DFT results

1. copper iron oxide (Cu5FeO8) (P-1, triclinic): r2SCAN+U volume 10.8 Å³/atom
2. CdSbI (Cmcm, orthorhombic): rev-vdW-DF2 net magnetic moment 0.00 μB/atom